DFT results

r2SCAN+rVV10 predicts that the reaction Si-O + CH3OH → Si-OCH3 + H-O of one molecule with one Si-O bond in BPSG dielectric containing three boron and two phosphorus atoms per 14 silicon atoms (represented by Si₂₈B₆P₄O₇₅) (at a typical Si–O–Si linkage of 143°, breaking bond 1.62 Å, target Si bonded to 4 O, leaving O to 2 Si) (remark: barely checked against measurements; the glass is a bond-switching model; probably about 0.2 eV too low, to judge by coupled cluster on molecules) has a saddle-point energy (isolated molecule + pristine glass taken as zero) of 1.56 eV and an activation barrier ΔE‡ referenced to the molecule's most stable precursor state at the bond of 1.54 eV.